Computed values

At the r2SCAN level, Mo5Si3 in P63/mcm (-1% uniaxial strain along [0001]) shows a mean lateral strain ε_lat of 0.264 %.

At the r2SCAN level, Ga in Cmce (+2.4% uniaxial strain along [010]) shows a mean density of states in a window of roughly ±0.2 eV centred on EF of 0.179 states/eV per atom.

At the r2SCAN level, tetragonal PbTiO3 in P4mm (remark: doubtful) shows a me* of 0.94 mₑ.

According to PBE, NaLiNb2O6 in R3 (+0.8% biaxial strain in the (0001) plane) has a strain along the (0001) plane normal of -0.384 %.

At the LDA level, trigonal Si3H in #164 (ε_biax = +1% in the (0001) plane) shows an energy difference ΔE with respect to the unstrained lattice of 2.116 meV per atom and a mean biaxial stress (tension positive) of 1.949 GPa.

According to PBEsol, orthorhombic BaSrZr2O6 in #25 has a Hill-averaged shear modulus GH of 81.00 GPa, a Young's modulus (Voigt–Reuss–Hill average) of 206.8 GPa, a Poisson's ratio (Voigt–Reuss–Hill average) of 0.277, a longitudinal wave velocity of the polycrystalline aggregate of 6.716 km s⁻¹ and a polycrystalline shear wave velocity of 3.732 km s⁻¹.

According to PBEsol, hexagonal YCo4B in #191 has a ΔEf of -0.3 eV per atom.

According to MS2, orthorhombic TiCoNi2Al2 in #38 has an atomic volume of 12 A^3/atom.

According to PBE, hexagonal MgMn6Ga2Sn4 in #191 has a ΔEf of 0.0 eV per atom.

According to HSE06@PBE, monoclinic ZrGe2SiO8 in #5 ((001)-plane biaxial strain: +3%, cell clamped out of plane) has a theoretical electronic band gap of 6.3 eV.

According to PBE+D3(BJ), cubic Sr3PBi in #221 has a K0 of 33 GPa.

According to PBE, rhombohedral Sc3GaO6 in #146 has a D_calc of 4.366 g/cm^3, an average nearest-neighbour interatomic distance of 2.025 angstrom, a cell length a of 5.287 angstrom, a unit-cell edge length c of 14.16 angstrom and an average of the 6 shortest interatomic distances from the Sc site of 2.137 angstrom.